Computed values

Within rev-vdW-DF2, Hg3(SO4)S2 in R3m is found to have a volume of 27.8 Å3/atom.
Within r2SCAN meta-GGA, Li2PbGeS4 in I-42m is found to have a theoretical density of 4.18 g/cm^3, a formation energy with respect to competing phases of -14 meV/atom and an energy of cohesion of 3.66 eV/atom. In the lab, it shows a density of 4.244 g/cm³ (tetragonal, 173 K, calculated from X-ray cell).
Within r2SCAN+rVV10, silver selenite in P31m is found to have a conduction-band effective mass of 0.65 m0.
Pd2AgH2 in P3m1 was studied in isotropic Eliashberg theory in PBEsol, where its isotropic Migdal–Eliashberg critical temperature equals 0.1 K.
Within r2SCAN meta-GGA, BaMn2N2 in I4/mmm is found to have a volume of 14.6 Å3/atom.
Within optB88-vdW, Ge5Te4I2 in Cm is found to have a volume of 30.6 Å3/atom.
LaGaTeO6 in P312 was studied in r2SCAN meta-GGA, where its theoretical density equals 5.96 g/cm^3, its formation energy with respect to competing phases equals -32 meV/atom and its energy of cohesion equals 5.14 eV/atom.
Within r2SCAN meta-GGA, RbB2F7 in P1 is found to have a total (electronic + ionic) dielectric constant of 4.5.
Cs2TlAgBr6 in Fm-3m was studied in optB86b-vdW, where its theoretical density equals 5.13 g/cm^3, its formation energy with respect to competing phases equals -1 meV/atom and its N(EF) equals 0.23 per eV per atom.
magnesium oxalate in P2_1/c was studied in HSE06 hybrid DFT, where its E_f equals -1.70 eV/atom. Measurements on MgC2O4 (phase not stated) find a formation enthalpy of -1269 kJ/mol (298 K).
RbGaBr2F2 in P4/mmm (temperature: 300) was studied in Boltzmann equation in PET-MAD, on a structure that the potential relaxed and DFT didn't, where its mean LTC at 300 K (phonon Boltzmann equation, machine-learned force field) equals 3.22 W/mK, its lattice contribution to the thermal conductivity at 300 K, maximum over all directions (Boltzmann transport, machine-learnt potential) equals 3.83 W/mK, its smallest eigenvalue of κ_lat (ML potential, phonon BTE, T = 300 K) equals 1.99 W/mK, its lattice thermal conductivity anisotropy ratio κ_max/κ_min at 300 K (BTE, machine-learned potential) equals 1.92, its isotropic average of κl at 300 K in the absence of isotopic disorder (MLFF-based Boltzmann transport calculation) equals 3.24 W/mK and its average phonon linewidth-to-frequency ratio at 300 K from the Boltzmann transport equation with a machine-learned interatomic potential equals 3.3 %.
KNN in R3m was studied in r2SCAN, of the electrons alone, at long wavelengths, where its refractive index equals 2.196 and its optical anisotropy Δn equals 0.094. When Na0.5K0.5NbO3 (alloy, Amm2) is measured, the refractive index is 2.23 (film, at 670 nm, along c, 298 K, approximate value, waveguide refractometry).